First-principles data

## Co2NiSi6 in Immm, orthorhombic
DFT-LDA results
DOS within ~0.2 eV of EF: 0.217 states/eV per atom

## CdMoO6Te in P-42_1m, tetragonal, 2D sheet, 2-layer stack
WC results
IP: 7.90 eV